DFT results

At the DFT-PBEsol level, PbGe4O9 in C2 (+3.6% uniaxial strain along [100]) shows a mean electron mass of 1.46 electron masses.
At the GLLB-SC level, MgZn₅S₃Te₃ in P3m1 (+1.5% uniaxial strain along [11-20]) shows a mean electron mass of 0.18 electron masses.
At the DFT (r2SCAN) level, SiSn in I-4 (+1.6% biaxial strain in the (001) plane, other dimensions held) shows a mean electron mass of 0.13 electron masses.
According to DFT (r2SCAN), ScAu₃O₆ in P-1 (remark: doubtful) has a mean electron mass of 1.67 electron masses.
At the DFT (LDA) level, BeZn3Te3S in R3m shows a mean electron mass of 0.24 electron masses.
At the HSE06+D3 level, As₂S₂Se in R3m (+1% biaxial strain in the (0001) plane) shows a mean electron mass of 0.19 electron masses.
According to DFT (r2SCAN), Cd₄PbS₅ in R3m has a mean electron mass of 0.26 electron masses.
According to DFT-PBEsol, NaAgGa₂Se₄ in I-42m has a mean electron mass of 0.10 electron masses.
According to DFT (r2SCAN), Ca₂ZrO₂Se₂ in I4/mmm has a mean electron mass of 0.70 electron masses.
According to rVV10, C₁₀H₆S₂ in P-1 (at 1.5 GPa) has a mean electron mass of 1.30 electron masses.
At the PBEsol+D3(BJ) level, C10H6Cl2N2S2 in P-1 (at 3 GPa) shows a mean electron mass of 0.68 electron masses.
According to DFT-PBEsol, CdGaPSe in R3m has a mean electron mass of 0.06 electron masses.